We ran r2SCAN meta-GGA on an O atom (bonded to 3 Ga; 3.31 Å from the defect) (the lower in coupling of 2 such) at an O vacancy holding one H (charge -1; as H on metal; the missing O was bonded to 3 Ga; nearest metals Ga at 1.7 Å, Ga at 1.9 Å, Ga at 2.3 Å, Ga at 3.4 Å and Ga at 3.6 Å) in amorphous-phase Ga2O3 (remark: such values missed their lab check; a learned potential made the glass; metals trap two of the electrons, and in HSE06 such forms are almost never as stable as charge +1) and found that its NQCC C_Q for ¹⁷O is 5.29 MHz and its EFG asymmetry parameter η is 0.53.

We ran DFT (PBEsol) on BaZrO3 perovskite ((001) film at +1% biaxial strain, space group Fmmm, pseudocubic axes a ≤ b, single domain at 0 K and fixed strain) (remark: not checked against measurements; its symmetry isn't settled) and found that its through-thickness large-signal dielectric constant κ for a ±1 MV/cm field swing is 49.9, its out-of-plane induced polarization at 1 MV/cm is 4.33 μC/cm² and its energy density ∫E dP on charging to 1 MV/cm along the surface normal is 2.16 J/cm³.